First-principles data

(V_As + Cl) near the interface of cation-terminated In0.5Ga0.5As(001) with overlying Al2O3, 2.0 Å deep in In0.5Ga0.5As, from interface 1 at its cation-terminated top (001) face bordering Al2O3 by HISS (remark: one site in one model; not checked against measurements) → binding energy (positive if bound) relative to a free Cl atom (charge +2 before and after) 4.76 eV
S vacancy with added Cl near the interface of amorphous Al2O3 on monolayer MoS2, interface 1, 1.5 Å deep in the monolayer MoS2 by r2SCAN+rVV10 (remark: one site in one model; a broken-symmetry spin state; not checked against measurements) → binding energy (positive if bound) relative to a free Cl atom (charge -1 before and after) 2.81 eV, binding energy (positive if bound) relative to a free Cl atom (charge -2 before and after) 2.57 eV, binding energy (positive if bound) relative to a free Cl atom (Fermi level at the CBM of monolayer MoS2) 2.89 eV